First-principles data

GGA-PBEsol gives PbBi<sub>2</sub>Te<sub>4</sub> (I-4m2) (at 1.5 GPa) a length of lattice vector a of 6.200 Å, a unit-cell parameter c of 12.32 Å, a mass per unit volume of 7.966 g cm⁻³, an average nearest-neighbor distance of 3.074 Å, a shortest center-to-vertex distance in the Te coordination polyhedron of 3.039 Å and a maximum distance from Te to its first-shell neighbors of 3.125 Å. When PbBi2Te4 (trigonal, R-3m) at ambient pressure is measured, the density is 7.92 g/cm³.